Calculations on MgHg$_2$Zn$_5$S$_8$ (P3m1) with GGA-PBEsol yield a mean electron effective mass of 0.14 electron masses.

Calculations on HfSnGe$_2$O$_8$ (Cmm2) with LDA yield a mean electron effective mass of 0.28 electron masses.